DFT results

compound & system & method & remark & E(+3/+2) - E$_{VBM}$ [eV] & pressure coefficient of ε(+3/+2) − E$_V$ [meV/GPa] & pressure coefficient of the (+3/+2) transition level relative to the conduction band, as depth below the CBM [meV/GPa] \\
\hline
baddeleyite-type HfO$_2$ & O-site N complexed with Hf-site Si (N$_\text{O}$–Si$_\text{Hf}$), in its lowest form at each charge & r2SCAN meta-GGA & not checked against measurements & 1.22 & 27 & -22 \\